Compound & Space group & Case & Theory & Remark & Result \\
\hline
wurtzite Al$_{0.75}$Sc$_{0.25}$N co-doped with Mg (2.08% of cation sites) and Si (2.08% of cation sites) & - & zero stress, one Al$_{34}$Sc$_{12}$SiMgN$_{48}$ SQS supercell, coherent switching path through the planar layered-hexagonal structure & HSE06 on r2SCAN+rVV10 geometries & not checked against measurements & switching barrier 119.9 meV per formula unit \\
gaseous Si(tBu)Cl3 & - & name: (tert-butyl)trichlorosilane & G0W0@ωB97X-D3(BJ)//ωB97X-D3(BJ) & - & binding energy of occupied level 7 (counted from the highest, with levels of like energy grouped) 13.6 eV; binding energy of occupied level 8 (counted from the highest, with levels of like energy grouped) 14.0 eV; binding energy of occupied level 9 (counted from the highest, with levels of like energy grouped) 14.7 eV; binding energy of occupied level 10 (counted from the highest, with levels of like energy grouped) 15.6 eV; binding energy of occupied level 11 (counted from the highest, with levels of like energy grouped) 16.0 eV; binding energy of occupied level 12 (counted from the highest, with levels of like energy grouped) 17.3 eV \\
TaN & P-6m2 & Cd migration by the vacancy mechanism, on N's site, paired with a vacancy of N, rich limits set by the pure elements or spontaneous vacancies, ignoring other compounds & r²SCAN & this method missed its lab check; may not be converged with the cell's size; a structure wasn't relaxed in its final electronic state; diffusion in real samples may be far faster & activation energy of diffusion with equilibrium vacancies (Ta-rich) 5.50 eV; activation energy of diffusion with equilibrium vacancies (N-rich) 8.15 eV \\
m-hafnium oxide & - & O-site N adjacent to Hf-site Ti (N$_{\mathrm{O}}$–Ti$_{\mathrm{Hf}}$), charge -1, on the O site with 4 Hf at 2.14 to 2.25 Å, atom: N with 1 Ti at 1.94 Å and 3 Hf at 2.16 to 2.25 Å, part of the defect & PBEsol ΔSCF on r2SCAN geometries & such values missed their lab check & core-level N 1s binding-energy shift (relative to N on O's site at charge -1) 0.20 eV \\
parallel bilayer of GaSe-type AlS on GaS midway between AbbA BccB and AbbA CaaC stacking & - & anion positions in capital letters, lowest plane first, strained to remove the lattice mismatch & r2SCAN+rVV10 & not checked against measurements & energy relative to AbbA BccB stacking 12.17 meV per unit cell; interlayer spacing between the facing atomic planes 3.330 Å; electrostatic potential step (vacuum above minus below) 24.4 mV \\
β-gallium oxide & - & Ga-site In adjacent to the O self-interstitial (In$_{\mathrm{Ga}}$–O$_{\mathrm{i}}$), charge state -2, O site with 3 Ga neighbours at 1.84–1.94 Å and Ga site with 6 O neighbours at 1.94–2.07 Å & r²SCAN & - & Bader charge of Ga (one atom 2.9 Å from the defect's centre) 1.95 e; Bader charge of Ga (one atom 3.0 Å from the defect's centre) 1.94 e; Bader charge of O (one atom 3.3 Å from the defect's centre) -1.30 e; Bader charge of O (one atom 3.4 Å from the defect's centre) -1.30 e; Bader charge of O (one atom 3.5 Å from the defect's centre) -1.30 e; Bader charge of O (one atom 3.6 Å from the defect's centre) -1.31 e \\
first transition state in the aqueous cleavage of the Ti-N bond of TiF3-NHTi(OH)3 (a cluster model of the oxidised surface of a nitride of Ti) by H2O2 (keeping its O-O bond) & - & 3 further explicit waters, etchant at 1 mol/L, a path on which the metal first binds the new group; at this point: Ti-O forms & B3LYP-D4/C-PCM & - & Ti-N distance (bond to the leaving group) 2.165 Å; magnitude of the imaginary frequency 64 cm-1; Ti-O distance (forming bond) 3.154 Å; angle between the forming bond and the bond to the leaving group 96 degrees \\
amorphous In-Zn mixed oxide with a molar In-to-Zn ratio of 1:5 & - & Zn atom (bonded to 4 O at 1.93 to 2.04 Å) (the higher in coupling of 2 such), defect-free, melt-quenched sample 6 & r2SCAN with semicore states & such values missed their lab check; a learned potential made the glass & quadrupole coupling C_Q of ⁶⁷Zn 22.5 MHz \\
reaction AlCl* → Al* + Cl* on Al-terminated D023-ZrAl3(110) & - & - & harmonic transition-state theory on rev-vdW-DF2 & this method missed its lab check on barriers & log10 of the forward rate constant in s⁻¹ (200 °C) 9.5; log10 of the forward rate constant in s⁻¹ (300 °C) 10.0; log10 of the forward rate constant in s⁻¹ (400 °C) 10.3; log10 of the backward rate constant in s⁻¹ (300 °C, per site at unit coverages) 7.3; log10 of the reaction probability per collision from the gas (300 °C) 0.0 \\
α-cristobalite SiO$_{2}$(101) with a single-silanol surface concentration of 4.9 × 10¹⁴ cm⁻² & - & reaction Mg-O-H* + LaCp3 → Mg-O-La(C5H5)2* + CpH (next cycle's ligand exchange; following O-H* + MgCp2 → O-Mg(C5H5)* + CpH and then O-Mg(C5H5)* + H2O → O-Mg(OH)* + CpH; the grafted Mg is bonded to two O and one OH of the surface), computational cell spanning 1.63 nm^2 & RPBE//r2SCAN+rVV10 & r2SCAN+rVV10 missed its lab check on barriers; the reference surface relaxed to a lower form; the starting fragment isn't quite the equation's & activation barrier (from the adsorbed state) 0.47 eV; transition-state energy (relative to the separated reactants) 0.92 eV; reverse barrier (from the adsorbed products) 0.84 eV; overall barrier (largest rise from any state to a later one, desorption included) 0.92 eV \\
initial complex of InF$_{3}$ with SiH(CH$_{3}$)$_{3}$ on the gas-phase ligand-exchange pathway to InHF$_{2}$ + SiF(CH$_{3}$)$_{3}$ & - & S = 0 & ωB97X-D3(BJ) & - & In-F distance (bond that the reaction breaks) 1.95 Å; In-F Mayer bond order (bond that the reaction breaks) 0.78; Si-H distance (bond that the reaction breaks) 1.56 Å; Si-H Mayer bond order (bond that the reaction breaks) 0.66; In-H distance (bond that the reaction forms) 1.96 Å; In-H Mayer bond order (bond that the reaction forms) 0.26 \\
interstitial H near the interfaces of the HfO$_{2}$/SiO$_{2}$/Si(110) structure & - & 3.4 Å into Si from interface 1, upper Si(110)/SiO$_{2}$ interface, 2 Si bonds at q = +1, 1 Si bonds at q = -1 & HSE06 & one site in one model; its depth differs with its charge; this method missed its lab check & transition level above valence band of Si (+1/-1) 0.85 eV; transition level below conduction band of Si (+1/-1) 0.27 eV; transition level above valence band of amorphous SiO2 (+1/-1) 4.40 eV; transition level below conduction band of amorphous SiO2 (+1/-1) 3.07 eV; transition level above valence band of amorphous HfO2 (+1/-1) 3.71 eV; transition level below conduction band of amorphous HfO2 (+1/-1) 1.84 eV \\
gaseous Ni(PH3) & - & name: (phosphine)nickel & binary-encounter-Bethe (BEB) theory on Hartree-Fock orbitals with an ωB97M-V threshold & not checked against measurements; its ionization threshold is unsure & total electron-impact ionization cross section at 50 eV 9.19 Å²; total electron-impact ionization cross section at 70 eV 9.79 Å²; total electron-impact ionization cross section at 100 eV 9.80 Å²; total electron-impact ionization cross section at 200 eV 8.51 Å²; total electron-impact ionization cross section at 500 eV 5.62 Å²; total electron-impact ionization cross section at 1000 eV 3.61 Å² \\
reaction Ir(EtCp)(chd)* → Ir(EtCp)* + chd* on Ir(100) & - & chd: 1,3-cyclohexadiene & optB88-vdW//rev-vdW-DF2 & the same calculation in rev-vdW-DF2 missed its lab check; a much lower path may exist; DFT didn't follow the whole path & energy of the transition state relative to the gas-phase reactant 0.93 eV \\
Si$_{4}$O$_{5}$N$_{2}$ on (001) silicon & - & Si dangling bond (backed by three Si, a model of the Pb1 centre) with added SH (charge 0; 0.4 Å into the Si from the interface; nearest its centre are S at 0.8 Å, H at 1.2 Å and Si at 1.5 Å) in a stack & PBEsol on HSE06 geometries & atoms' shifts narrowly missed their lab check; one small model of the interface & initial-state Si 2p binding-energy shift caused by the defect (one atom 3.8 Å from the defect's centre) 0.05 eV; initial-state Si 2p binding-energy shift caused by the defect (one atom 3.9 Å from the defect's centre) 0.09 eV; initial-state Si 2p binding-energy shift caused by the defect (mean over 2 atoms 4.0 Å from the defect's centre) 0.03 eV; initial-state O 1s binding-energy shift caused by the defect (one atom 4.4 Å from the defect's centre) 0.07 eV; initial-state Si 2p binding-energy shift caused by the defect (one atom 4.8 Å from the defect's centre) 0.07 eV \\
amorphous Ga-Zn mixed oxide with a molar Ga-to-Zn ratio of 1:5 & - & O atom (neighbours Zn at 1.93 Å (which has 4 O), Zn at 1.96 Å (3 O), Zn at 2.03 Å (4 O), Zn at 2.05 Å (4 O); 3.23 Å from the defect) at an O vacancy holding one H (charge 0; as H on metal; the missing O was bonded to 4 Zn; nearest metals Zn at 1.9 Å, Zn at 1.9 Å, Zn at 2.2 Å, Zn at 2.7 Å and Zn at 2.9 Å) & LAK on r2SCAN geometries & not checked against measurements; a learned potential made the glass; it may ionize in a larger cell; this form is never the stable one in HSE06 & isotropic ¹⁷O hyperfine coupling -48.6 MHz; principal ¹⁷O hyperfine value (smallest in size) -40.7 MHz; principal ¹⁷O hyperfine value (middle in size) -41.0 MHz; principal ¹⁷O hyperfine value (largest in size) -64.2 MHz \\
Ru(0001) surface with a (2×2) overlayer of O in hcp hollows at 0.25 ML coverage & - & band of the bend of CH bonded to two C and Pt (the 7th highest in wavenumber of 7 such; 2 modes per cell) at the reacting site after the step Pt(MeCp)Me3 → Pt(MeCp)Me2* + Me*, slab model with a cell area of 1.0 nm² & GGA-PBEsol & not checked against measurements; the product may have lower forms & infrared intensity (per cell, field normal to the surface) 4.6 km/mol \\
reaction SiH$_{3}$N(CH$_{3}$)$_{2}$* → N(CH$_{3}$)$_{2}$* + SiH$_{3}$* on Si-terminated Mo$_{3}$Si(110) precovered with 3.7 PF$_{3}$ per nm² & - & periodic surface cell of 1.35 square nanometres & RPBE//rev-vdW-DF2 & the layer rearranges into a higher form than its reference, and a lower one may exist; the reactant is unbound in this method, so this means little & activation barrier from the adsorbed reactant 1.45 eV \\
amorphous In-Ga-Zn oxide (In:Ga:Zn = 1:4:1) & - & O atom (neighbours Ga at 1.85 Å (which has 4 O), Ga at 1.91 Å (4 O), Ga at 2.05 Å (4 O); 2.38 Å from the defect) at an O vacancy holding two H (charge 0; as two H on metals; the missing O was bonded to 3 Ga and 1 Zn; nearest metals Ga at 1.7 Å, Ga at 2.0 Å, Ga at 2.4 Å, Zn at 2.7 Å and Ga at 3.5 Å) & HSE06 ΔSCF on r2SCAN geometries & not checked against measurements; a learned potential made the glass & core-level O 1s binding-energy shift (relative to its element's mean in the defect-free film) 0.58 eV \\
amorphous In-Ga mixed oxide with a molar In-to-Ga ratio of 1:1 & - & In atom (bonded to 6 O; to 5 O without the defect; 2.53 Å from the defect) at interstitial H (charge -1; as a hydroxyl; nearest metals In at 2.5 Å, In at 2.5 Å, In at 2.6 Å, In at 2.8 Å and Ga at 3.0 Å) & HSE06 on r2SCAN geometries & such values missed their lab check, which had only other elements; a learned potential made the glass; metals trap two of the electrons, and in HSE06 such forms are almost never as stable as charge +1; includes a lasting rearrangement of the glass & quadrupole coupling C_Q of ¹¹⁵In 251 MHz \\
silicon carbide & P6$_{3}$mc & 6H phase, stretched in the [10$\bar{1}$0] direction, transverse and shear stresses relaxed & r²SCAN & - & transverse strain (along [-12-10], at 15% tensile strain) -1.3 %; transverse strain (along [-12-10], at 17.5% tensile strain) -1.3 %; transverse strain (along [-12-10], at 18.8% tensile strain) -1.3 %; transverse strain (along [-12-10], at 20% tensile strain) -1.3 % \\
amorphous multicomponent oxide with In, Ga and Zn cations in a mole ratio of 5:1:6 & - & 16 non-hydroxyl O atoms (those within 4 Å of the defect) at two interstitial H from a split H2 (charge 0; as one H on metal and a hydroxyl; the metals nearest to either H are Zn at 1.7 Å, Zn at 1.8 Å, In at 2.7 Å, Zn at 2.7 Å and Zn at 2.7 Å) & r²SCAN & not checked against measurements; a learned potential made the glass & mean initial-state O 1s binding-energy shift (relative to the same atoms without the defect) 0.01 eV \\
Zn replacing Si near the amorphous SiO$_{2}$/amorphous InGaZnO$_{4}$ interface (structural model 2) & - & layer: amorphous SiO$_{2}$, distance from interface 2: 1.6 Å, bonded atoms: 4 O & HSE06 & one site in one model; a metastable level; includes a wider rearrangement of the stack; not converged with the cell's size; this method missed its lab check; includes rebonding & vertical level above valence band of amorphous InGaZnO4 (charge -1 to -2) 2.42 eV; relaxation energy after the vertical transition (charge -1 to -2) 1.48 eV; mass-weighted displacement ΔQ between the charge states (-1/-2) 6.6 amu^½ Å \\
non-crystalline In$_{2}$O$_{3}$ & - & O atom (bonded to 4 In; 2.91 Å from the defect) at interstitial H (charge -1; as a hydroxyl; nearest metals In at 2.6 Å, In at 2.7 Å, In at 2.7 Å, In at 2.8 Å and In at 2.9 Å) & r²SCAN & not checked against measurements; a learned potential made the glass; it may ionize in a larger cell; metals trap two of the electrons, and in HSE06 such forms are almost never as stable as charge +1; includes a lasting rearrangement of the glass; without the cell's charged background, about 0.2 eV higher per unit of positive charge; with the core hole its sign may differ & initial-state O 1s binding-energy shift (relative to its element's mean in the defect-free film) 0.66 eV; initial-state O 1s binding-energy shift (relative to the same atom without the defect) -0.07 eV \\
bilayer of GaSe-type GaInSe2 (Se-Ga-In-Se from the bottom) on SnSe2 sliding from AbC AccA to AbC BaaB stacking & - & anion positions in capital letters, lowest plane first, strained to remove the lattice mismatch & LDA & not checked against measurements; the LDA lacks long-range dispersion & interlayer binding energy (in AbC AccA stacking) 10.86 meV/Å² \\
In on the As site near the interface of HfO$_{2}$ on In-terminated InAs(001) & - & 8.2 Å into the InAs from interface 1, the upper cation-terminated (001) face of InAs against HfO2, at a site bonded to 4 In, Fermi level at the VBM of InAs, against tetragonal In and grey As & HISS & one site in one model; a hybrid's energy for a metal is a doubtful reference; not checked against measurements & formation energy (charge +1) 2.42 eV; formation energy (charge 0) 2.74 eV; formation energy (charge -1) 3.40 eV; formation energy (charge -2) 4.42 eV \\
germanium & - & Co at an interstitial site (Co$_{\mathrm{i}}$), q = +1, spin state 2S = 2 & HSE06 (partly with r2SCAN force constants) + T-matrix & not checked against measurements; leaves out scattering by the defect's spin or reorientation & lowest resonant phonon-scattering frequency (sharp or broad, from the scattering phase shifts) 3.7 THz \\
β-Si$_{3}$N$_{4}$ (10$\bar{1}$0) surface without adsorbates & - & surface Si atom (bonded to 3 N and H; 0.3 Å above the adsorbate-free surface's top heavy atom) beside intact adsorbed ZnEt2, areal coverage of 0.76 per square nanometer & PBEsol ΔSCF on r2SCAN+rVV10 geometries & its lab check passed, but had no case like this; at best metastable, as a reacted form is lower & core-level Si 2p3/2 binding energy (from the vacuum level of the adsorbate-free surface, calibrated to one measured line) 107.15 eV; core-level Si 2p3/2 binding-energy shift (relative to the substrate's own line) -0.12 eV \\
GaAs & F-43m & P on As's site at the Ga core of the 90° Shockley partial, Burgers vector 1/6⟨112⟩, line along ⟨110⟩, glide plane (111), core structure: glide set, with the double-period reconstruction, one defect per 16.0 Å of line & HSE06 on r2SCAN geometries & the same calculation in r2SCAN missed its lab check in Si & binding energy to the dislocation (positive if they attract, Fermi level 0.45 eV above the valence band) 0.13 eV; binding energy to the dislocation (positive if they attract, Fermi level 1.19 eV above the valence band) 0.10 eV \\
gaseous EtPO3H2 & - & name: ethylphosphonic acid & binary-encounter-Bethe (BEB) theory on G0W0 levels//ωB97X-D3(BJ) & not checked against measurements & electron-impact ionization rate coefficient (Maxwellian electrons, kT = 2 eV) 1.5e-16 m³/s; electron-impact ionization rate coefficient (Maxwellian electrons, kT = 3 eV) 1.6e-15 m³/s; electron-impact ionization rate coefficient (Maxwellian electrons, kT = 5 eV) 1.3e-14 m³/s; electron-impact ionization rate coefficient (Maxwellian electrons, kT = 10 eV) 8.1e-14 m³/s \\
fifth intermediate in the aqueous cleavage of the Si-N bond of SiF3-N(SiH3)2 (a cluster model of silicon nitride) by H3PO4 & - & 2 further explicit waters, etchant at 1 mol/L, associative path; at this point: adduct & B3LYP-D4/C-PCM & - & Si-N distance (bond to the leaving group) 1.952 Å \\
subsurface silicon occupying an interstitial position in Al-terminated Al$_{3}$Ti(110) & - & energetically most favourable site 2.15–5 Å into the slab, at 1.4 Si atoms per square nanometre & rev-vdW-DF2 & metastable, as a structure with a displaced host atom lies over 1 eV lower & height of Si above the clean surface's top atoms -3.90 Å; distance from Si to the nearest Al 2.31 Å; distance from Si to the nearest Ti 2.79 Å; Bader charge of Si -2.92 e \\